Simulation summary

With transition-state theory on rev-vdW-DF2//r2SCAN+rVV10 (no better than guessing on published processes), we obtain for the initial uptake of (2,4-dimethylpentadienyl)(ethylcyclopentadienyl)ruthenium after the inhibitor (dimethylamino)trimethylsilane (100 Pa; a layer with a one-molecule gap in each cell wherever it stays) on clean (0001) surface of ruthenium in comparison with amorphous SiO₂ bearing 4.1 OH per square nanometer (precursor at 10 Pa) (remark: this method missed its lab check on sticking probabilities; first steps on ideal surfaces, not a film's selectivity; one patch of a glass that a learned potential made; the slab has a lower form; this approach missed its lab check on selectivity; uptake on Ru(0001) may be too high; uptake on SiO2 is rough) a log10 of the uptake rate on Ru(0001) over that on SiO2 (150 °C) of 20.7 and a log10 of the uptake rate on Ru(0001) over that on SiO2 (250 °C) of 17.8.